First-principles data

1. monoclinic magnesium dimolybdate (space group P2₁/c), conduction electrons: r2SCAN + SOC Seebeck coefficient at 300 K (doping 1e+18 per cm³) -704 μV/K, Seebeck coefficient at 300 K (doping 1e+19 per cm³) -506 μV/K, Seebeck coefficient at 300 K (doping 1e+20 per cm³) -310 μV/K, Seebeck coefficient at 300 K (doping 1e+21 per cm³) -124 μV/K
2. trigonal iron(III) chloride (space group P312), absolute temperature 300 K: r2SCAN+U+rVV10 median speed (heat carriers along the best direction) 1.9 km/s, median lifetime (heat carriers along the best direction) 8.1 ps
3. tetragonal Cs₄K₂CuSi₂O₈ (space group P4₂/mnm), absolute temperature 300 K: r²SCAN frequency below which heat is carried (50%) 36 cm-1, frequency below which heat is carried (90%) 205 cm-1
4. rhombohedral In₃Se₂ (space group R3̄m): r2SCAN+rVV10 volume 26.4 Å³/atom
5. stannite-type CZGSe: r²SCAN mean linear thermal expansion at 300 K 10.1 ppm/K, mean linear thermal expansion from 300 to 1000 K 10.7 ppm/K, fully quasi harmonic thermal expansion at 300 K 10.7 ppm/K, electrons part of thermal expansion 0.1 ppm/K, mean Gruneisen parameter at 300 K 1.12, thermal pressure at 300 K 2.0 MPa/K
6. monoclinic AgTiF₅ (space group C2/c): r²SCAN mean on site force constant (Ag) 57 N/m, mean on site force constant (Ti) 472 N/m, mean on site force constant (F) 125 N/m
7. monoclinic Na₅AmO₆ (space group C2/m), absolute temperature 300 K: r²SCAN lattice thermal conductivity (a) 2.5 W/(m K), lattice thermal conductivity (b) 2.5 W/(m K), lattice thermal conductivity (c) 2.8 W/(m K)
8. monoclinic LaTiNbO₆ (space group C2), O 1s core-level photoemission: HSE06 binding energy from the valence band top 526.13 eV